First-principles data

* OH on (111)-oriented iridium with a preadsorbed MeCp density of 1.9 × 10¹⁴ cm⁻², 1.61 nm² cell: rev-vdW-DF2 (remark: this method missed its lab check on clean surfaces) energy of formation from H2O(g) and H2(g) 0.11 eV
* cyclo[CH2CH2CH2CH2CH] adsorbed on Mo/Si-terminated tetragonal MoSi2(110): rev-vdW-DF2 (remark: this method missed its lab check) energy of formation from CH4(g) and H2(g) 3.41 eV
* MoCp(CO) adsorbed on Mo(111): r2SCAN+rVV10//rev-vdW-DF2 (remark: the same calculation in rev-vdW-DF2 missed its lab check) formation energy referenced to solid Mo and gas-phase CH4, H2O and H2 5.22 eV
* F interstitial in amorphous In-Zn-O (In:Zn = 1:5), at a site where it rests at charge -1 as a fluoride ion, with F bonded to Zn at 2.03 Å, Zn at 2.13 Å, Zn at 2.46 Å, Zn at 2.47 Å, In at 2.63 Å, Fermi level at the conduction band minimum, against ½F2: DD-PBE0 (remark: a learned potential made the glass; not checked against measurements; one site in one model; includes a lasting rearrangement of the glass) formation energy at charge -1 -2.92 eV